At the r²SCAN+rVV10 level, BiGeTe3 in P-31m (gap: own, wavelength: 589, thickness: 500) shows a calculated absorption onset relative to the band gap of 0.46 eV, a calculated Kane energy at the minimum direct band gap of 1.15 eV, a refractive index n (λ = 589 nm) of 5.27 and a birefringence at 589 nm of 0.509.
According to an independent-particle absorption spectrum (r²SCAN, shifted to HSE06's gap), Cu2Al2Se3S in C2 has a calculated absorption onset relative to the band gap of 0.18 eV.
At the an independent-particle absorption spectrum (r²SCAN, shifted to HSE06's gap) level, Ruddlesden-Popper Ba2SnO4 (gap: HSE06, wavelength: 470, thickness: 500) shows a calculated absorption onset relative to the band gap of 0.40 eV, a refractive index n (λ = 470 nm) of 2.00 and a birefringence at 470 nm of 0.042.
According to r²SCAN+U, NiAsO3 in P1 has a calculated absorption onset relative to the band gap of 0.17 eV, a birefringence at 589 nm of 0.084 and a refractive index n (λ = 589 nm) of 2.12.